Simulation summary

NaLiH2S2 (C2); r²SCAN; heat of formation -0.85 eV/atom
MoBiAs (Cmc21); r²SCAN+rVV10; heat of formation 0.20 eV/atom
trigonal BiSSbSe2 (P3m1, No. 156); r²SCAN+D3(BJ); heat of formation -0.38 eV/atom
rhombohedral Cd5HgS4Te2 (R3, No. 146); r²SCAN; heat of formation -0.60 eV/atom
cubic CaLi2Si (F-43m, No. 216); r²SCAN; heat of formation -0.30 eV/atom
rhombohedral Ba2MgO8V2 (R-3m, No. 166); GGA-PBEsol; heat of formation -2.68 eV/atom
monoclinic Cr5W (C2/m, No. 12); r²SCAN (remark: doubtful: it includes the strain energy of another functional's geometry); heat of formation 0.29 eV/atom
Zr2V2CN3 (Cmmm); optPBE-vdW; heat of formation -1.25 eV/atom